Computed values

Crystal; Space group; Case; Method; Remark; Result
adsorbate-free Ru(0001); -; "C atom (in CH3; bonded to 3 H, and to 3 Ru of the surface) of reacted AlMe2(OiPr) (split into C4H10AlO (on Ru) and CH3 (on Ru)), θ = 0.99 nm⁻²"; PBEsol ΔSCF on r2SCAN+rVV10 geometries; "not checked against measurements; other products may be lower"; shift in carbon 1s binding energy from that of C bonded to 3 H and Al in vapor-phase dimethylaluminum isopropoxide (DMAI), once the pre-adsorption surface work function is added -0.19 eV
adsorbate-free Rh(111); -; C atom (bonded to 3 H and C) of intact adsorbed EtOH, θ = 1.01 nm⁻²; r2SCAN ΔSCF on r2SCAN+rVV10 geometries; not checked against measurements; "core-level C 1s binding-energy shift (relative to C bonded to 3 H and C in gaseous EtOH, after adding the adsorbate-free surface's work function) -1.02 eV; initial-state part of the C 1s shift (relative to C bonded to 3 H and C in gaseous EtOH, after adding the adsorbate-free surface's work function) 1.27 eV; final-state (screening) part of the C 1s shift (relative to C bonded to 3 H and C in gaseous EtOH, after adding the adsorbate-free surface's work function) -2.29 eV"
α-cristobalite SiO₂(101) surface with 4.9 single silanol groups per nm²; -; "C atom (in C7H5O2Ru; bonded to H, 2 C and Ru; one of 5 alike) of the adsorbed product of the step O-H* + RuCpEt(CO)2 → O-Ru(C5H5)(CO)2* + C2H6, θ = 0.61 nm⁻²"; r2SCAN ΔSCF on r2SCAN+rVV10 geometries; "not checked against measurements; the product may have lower forms"; "core-level C 1s binding-energy shift (relative to C bonded to H, 2 C and Ru in gaseous RuCpEt(CO)2) 0.69 eV; initial-state part of the C 1s shift (relative to C bonded to H, 2 C and Ru in gaseous RuCpEt(CO)2) 1.25 eV; final-state (screening) part of the C 1s shift (relative to C bonded to H, 2 C and Ru in gaseous RuCpEt(CO)2) -0.56 eV"
bare a-InGaZnO₄ surface; -; "C atom (in C5HF6O2; bonded to O and 2 C; one of 2 alike) of reacted hexafluoroacetylacetone (enol) (split into C5HF6O2 (on In and Zn) and H (on O)), θ = 0.86 nm⁻²"; r2SCAN ΔSCF on r2SCAN+rVV10 geometries; "not checked against measurements; one small patch, and a learned potential made the glass; other products may be lower; less sure, as electrons probably drifted into a level that the hole pulls down"; "C 1s core-level shift vs. gas-phase hexafluoroacetylacetone (reference C bonded to O and 2 C, 1.23, 1.43 and 1.54 Å from its non-H neighbours) -1.07 eV; final-state (screening) part of the C 1s shift (relative to C bonded to O and 2 C in gaseous Hhfac, 1.23, 1.43 and 1.54 Å from its heavy neighbours) -1.83 eV"
clean Si(100)-p(2×2) surface with asymmetric dimers; -; "C atom (in C6H7; bonded to 3 C, and to Si of the surface) of reacted Pt(MeCp)Me3 (split into C8H13Pt (on Si) and CH3 (on Si)), θ = 0.85 nm⁻²"; r2SCAN ΔSCF on r2SCAN+rVV10 geometries; "not checked against measurements; other products may be lower"; "core-level C 1s binding-energy shift (relative to C bonded to 3 C and Pt in gaseous Pt(MeCp)Me3) -0.69 eV; initial-state part of the C 1s shift (relative to C bonded to 3 C and Pt in gaseous Pt(MeCp)Me3) 0.81 eV; final-state (screening) part of the C 1s shift (relative to C bonded to 3 C and Pt in gaseous Pt(MeCp)Me3) -1.50 eV"
bare α-Al₂O₃ (0001) substrate; -; "C atom (in CH3; bonded to 3 H, and to Al of the surface; one of 2 alike) of reacted InMe3 (split into CH3In (on O) and 2 × CH3 (on Al)), θ = 0.73 nm⁻²"; r2SCAN ΔSCF on r2SCAN+rVV10 geometries; "not checked against measurements; other products may be lower"; "chemical shift ΔE_b of the C 1s core level relative to C with 3 H and one In as bonded neighbours in an isolated In(CH3)3 molecule -1.06 eV; initial-state part of the C 1s shift (relative to C bonded to 3 H and In in gaseous InMe3) -0.53 eV; final-state (screening) part of the C 1s shift (relative to C bonded to 3 H and In in gaseous InMe3) -0.53 eV"
clean RuAl(110) surface; -; "C atom (bonded to H and 2 C, and to Ru of the surface; one of 3 alike) of intact adsorbed pyridine, θ = 1.00 nm⁻²"; RPBE ΔSCF on r2SCAN+rVV10 geometries; not checked against measurements; core-level C 1s binding-energy shift (relative to C bonded to H and 2 C in gaseous pyridine, 1.39 and 1.39 Å from its heavy neighbours, after adding the adsorbate-free surface's work function) -2.13 eV
hydroxylated monoclinic HfO2(-111), with 2.3 terminal OH and 2.3 bridging OH per nm²; -; "C atom (in C6H16HfN2; bonded to 3 H and N; C-N 1.45 Å) of the adsorbed product of the step O-H* + O-Hf(NEtMe)3* → (O)2Hf(NEtMe)2* + HNEtMe (earlier: Hf(NEtMe)4 binds at O-H and loses NEtMe as HNEtMe), coverage 0.76 per nm²"; HSE06 ΔSCF on r2SCAN+rVV10 geometries; "not checked against measurements; the product may have lower forms"; carbon 1s core-level shift (CLS) from the C site with 3 H and one N as nearest neighbours in an isolated Hf(NEtMe)4 molecule -0.14 eV
adsorbate-free Mo(110); -; "C atom (bonded to 3 H and C; one of 2 alike) of intact adsorbed AlMe2(OiPr), θ = 0.89 nm⁻²"; RPBE ΔSCF on r2SCAN+rVV10 geometries; "not checked against measurements; at best metastable, as a reacted form is lower"; core-level C 1s binding-energy shift (relative to C bonded to 3 H and C in gaseous AlMe2(OiPr), after adding the adsorbate-free surface's work function) -0.88 eV
β-Si3N4(0001) with 6.0 NH2 and 6.0 NH per nm²; -; "C atom (in C4H10AlO; bonded to 3 H and Al) of the adsorbed product of the step N-H* + AlMe2(OiPr) → N-AlMe(OiPr)* + CH4, coverage 0.67 per nm²"; HSE06 ΔSCF on r2SCAN+rVV10 geometries; "not checked against measurements; the product may have lower forms"; C 1s BE shift from the gas-phase DMAI value for C with bonds to 3 H and Al -2.15 eV
4H-SiC; P63mc; Zr on Si's site, 4H polytype, charge 0, on the Si site with 4 C at 1.88 to 1.89 Å, atom: C with 4 Si at 1.91 to 1.93 Å and 1 Zr at 3.01 Å, 3.0 Å from the defect; HSE06 ΔSCF on r2SCAN geometries; such values missed their lab check; "C 1s XPS chemical shift vs. the equivalent site in the defect-free crystal 0.24 eV; C 1s BE shift referenced to the mean over C sites in the pristine host 0.27 eV"
clean TiN(100) surface; -; "C atom (in C3H9Si; bonded to 3 H and Si; one of 3 alike) of the adsorbed product of the step SiMe3(NMe2) → SiMe3* + NMe2*, θ = 0.86 nm⁻²"; PBEsol ΔSCF on r2SCAN+rVV10 geometries; "not checked against measurements; the product may have lower forms; the hole is probably overscreened in this small cell"; C 1s binding energy plus the adsorbate-free surface's work function, minus the 1s binding energy of C bonded to 3 H and one Si in gas-phase Me3SiNMe2 -1.64 eV